DFT results

Formula & Case & Functional & Remark & Result \\
\hline
amorphous InGaZnO4 of low density (5.24 g/cm³) & Ga atom (bonded to 4 O; 3.12 Å from the defect) at interstitial H (charge -1; as H on metal; nearest metals Ga at 1.6 Å, In at 2.0 Å, Ga at 2.9 Å, Ga at 3.1 Å and Ga at 3.1 Å) & HSE06 on r2SCAN geometries & such values missed their lab check; a learned potential made the glass; usually not the lowest form at this charge & nuclear quadrupole coupling constant C_Q of ⁷¹Ga -12.1 MHz \\
amorphous Ga₂O₃ & Ga atom (bonded to 6 O; 3.57 Å from the defect) at interstitial H (charge -1; as H on metal; nearest metals Ga at 1.6 Å, Ga at 2.0 Å, Ga at 2.7 Å, Ga at 2.8 Å and Ga at 3.2 Å) & LAK on r2SCAN geometries & such values missed their lab check; a learned potential made the glass; usually not the lowest form at this charge & nuclear quadrupole coupling constant C_Q of ⁷¹Ga -13.7 MHz \\
amorphous In-Ga-O with In:Ga = 1:5 & Ga atom (bonded to 6 O; 3.63 Å from the defect) at an O vacancy holding one H (charge +1; as H on metal; the missing O was bonded to 1 In and 3 Ga; nearest metals Ga at 2.0 Å, In at 2.3 Å, Ga at 2.4 Å, Ga at 2.9 Å and In at 3.6 Å) & LAK on r2SCAN geometries & such values missed their lab check; a learned potential made the glass & nuclear quadrupole coupling constant C_Q of ⁷¹Ga 12.8 MHz \\
amorphous indium gallium zinc oxide with an atomic ratio of In:Ga:Zn = 1:2:1 & Ga atom (bonded to 4 O; 3.34 Å from the defect) at an O vacancy (charge +2; the missing O was bonded to 1 In and 2 Ga; nearest metals In at 1.8 Å, Ga at 2.1 Å, Ga at 2.9 Å, Zn at 3.2 Å and Ga at 3.3 Å) & r²SCAN & such values missed their lab check; a learned potential made the glass & nuclear quadrupole coupling constant C_Q of ⁷¹Ga 26.9 MHz; quadrupole asymmetry parameter η 0.30 \\
amorphous indium gallium zinc oxide with an atomic ratio of In:Ga:Zn = 3:1:1 & Ga atom (bonded to 5 O; 3.70 Å from the defect) at interstitial H (charge -1; as H on metal; nearest metals Zn at 1.7 Å, In at 1.9 Å, In at 3.0 Å, In at 3.3 Å and Ga at 3.4 Å) & HSE06 on r2SCAN geometries & such values missed their lab check; a learned potential made the glass; usually not the lowest form at this charge & nuclear quadrupole coupling constant C_Q of ⁷¹Ga 13.9 MHz \\
amorphous In-Ga-Zn oxide (In:Ga:Zn = 1:1:2) & Ga atom (bonded to 4 O; 3.22 Å from the defect) at an O vacancy (charge 0; the missing O was bonded to 2 Ga and 1 Zn; nearest metals Ga at 1.5 Å, Ga at 1.8 Å, Ga at 3.2 Å, Zn at 3.3 Å and Zn at 3.4 Å) & LAK on r2SCAN geometries & such values missed their lab check; a learned potential made the glass; includes a lasting rearrangement of the glass; the sign means little, as η is near 1 & nuclear quadrupole coupling constant C_Q of ⁷¹Ga 14.3 MHz \\
amorphous In-Ga-O with In:Ga = 1:2 & Ga atom (bonded to 6 O at 1.90 to 2.33 Å), defect-free, quenched sample 2 & r²SCAN & such values missed their lab check; a learned potential made the glass & nuclear quadrupole coupling constant C_Q of ⁷¹Ga 30.6 MHz; quadrupole asymmetry parameter η 0.23 \\
amorphous In-Ga-Zn oxide (In:Ga:Zn = 3:1:2) & Ga atom (bonded to 5 O; to 4 O without the defect; 2.99 Å from the defect) at an O vacancy (charge +2; the missing O was bonded to 2 In and 1 Ga; nearest metals In at 2.2 Å, In at 2.5 Å, Ga at 3.0 Å, Ga at 3.1 Å and In at 3.3 Å) & LAK on r2SCAN geometries & such values missed their lab check; a learned potential made the glass; includes a lasting rearrangement of the glass & nuclear quadrupole coupling constant C_Q of ⁷¹Ga 13.6 MHz \\
amorphous In-Ga-Zn oxide (In:Ga:Zn = 2:3:1) & Ga atom (bonded to 4 O; 3.25 Å from the defect) at interstitial H (charge -1; as a hydroxyl; nearest metals Zn at 2.5 Å, Ga at 2.5 Å, Ga at 2.6 Å, Ga at 2.8 Å and Ga at 3.2 Å) & r²SCAN & such values missed their lab check; a learned potential made the glass; metals trap two of the electrons, and in HSE06 such forms are almost never as stable as charge +1 & nuclear quadrupole coupling constant C_Q of ⁷¹Ga -17.6 MHz; quadrupole asymmetry parameter η 0.53 \\
amorphous Ga-Zn-O with Ga:Zn = 1:1 & Ga atom (bonded to 4 O; 3.55 Å from the defect) at an O vacancy (charge +2; the missing O was bonded to 1 Ga and 3 Zn; nearest metals Ga at 2.5 Å, Zn at 2.6 Å, Zn at 2.7 Å, Zn at 2.8 Å and Ga at 3.6 Å) & LAK on r2SCAN geometries & such values missed their lab check; a learned potential made the glass; includes a lasting rearrangement of the glass & nuclear quadrupole coupling constant C_Q of ⁷¹Ga 24.2 MHz \\
amorphous In-Ga-Zn oxide (In:Ga:Zn = 1:3:2) & Ga atom (bonded to 4 O; to 5 O without the defect; 2.50 Å from the defect) at interstitial H (charge -1; as H on metal; nearest metals Zn at 1.7 Å, Zn at 2.1 Å, Ga at 2.5 Å, In at 3.2 Å and Zn at 3.4 Å) & HSE06 on r2SCAN geometries & such values missed their lab check; a learned potential made the glass; usually not the lowest form at this charge & nuclear quadrupole coupling constant C_Q of ⁷¹Ga 34.4 MHz \\
amorphous In-Ga-Zn oxide (In:Ga:Zn = 1:3:6) & Ga atom (bonded to 4 O at 1.79 to 1.89 Å), defect-free, quenched sample 1 & r2SCAN with semicore states & such values missed their lab check; a learned potential made the glass & nuclear quadrupole coupling constant C_Q of ⁷¹Ga 17.3 MHz \\
amorphous indium gallium zinc oxide with an atomic ratio of In:Ga:Zn = 5:1:6 & Ga atom (bonded to 4 O; 3.71 Å from the defect) at an O vacancy (charge +2; the missing O was bonded to 2 In and 2 Zn; nearest metals In at 2.2 Å, Zn at 2.2 Å, Zn at 2.2 Å, In at 2.3 Å and Zn at 3.6 Å) & HSE06 on r2SCAN geometries & such values missed their lab check; a learned potential made the glass; includes a lasting rearrangement of the glass & nuclear quadrupole coupling constant C_Q of ⁷¹Ga 35.0 MHz \\
amorphous Ga-Zn-O with Ga:Zn = 1:2 & Ga atom (bonded to 4 O; 2.96 Å from the defect) at an O vacancy holding two H (charge 0; as two H on metals; the missing O was bonded to 1 Ga and 3 Zn; nearest metals Zn at 1.6 Å, Ga at 1.9 Å, Zn at 1.9 Å, Zn at 3.0 Å and Zn at 3.2 Å) & HSE06 on r2SCAN geometries & such values missed their lab check; a learned potential made the glass & nuclear quadrupole coupling constant C_Q of ⁷¹Ga 19.2 MHz \\
amorphous In-Ga-O with In:Ga = 1:1 & Ga atom (bonded to 4 O; 3.57 Å from the defect) at an O vacancy (charge +2; the missing O was bonded to 2 In and 1 Ga; nearest metals Ga at 2.5 Å, In at 2.5 Å, In at 2.6 Å, Ga at 2.7 Å and In at 3.4 Å) & HSE06 on r2SCAN geometries & such values missed their lab check; a learned potential made the glass & nuclear quadrupole coupling constant C_Q of ⁷¹Ga 28.0 MHz \\
amorphous Ga-Zn-O with Ga:Zn = 5:1 & Ga atom (bonded to 5 O; 3.35 Å from the defect) at an O vacancy (charge 0; the missing O was bonded to 3 Ga; nearest metals Ga at 1.4 Å, Ga at 1.5 Å, Ga at 2.1 Å, Ga at 3.2 Å and Ga at 3.3 Å) & HSE06 on r2SCAN geometries & such values missed their lab check; a learned potential made the glass & nuclear quadrupole coupling constant C_Q of ⁷¹Ga 17.4 MHz \\